DFT results

EuAg$_5$ (F$\bar{4}$3m) was studied in r²SCAN, where its N(E) within ~0.2 eV of E$_F$ equals 0.761 states/eV per atom, its DOS spin polarization near E$_F$ equals 54.35 % and its largest local spin magnetic moment μ$_{spin}$ equals 6.539 Bohr magnetons.
LaAg$_2$GeSi (I4mm) ((001) biaxial strain, ε = +2.4%) was studied in LDA, where its N(E) within ~0.2 eV of E$_F$ equals 0.293 states/eV per atom.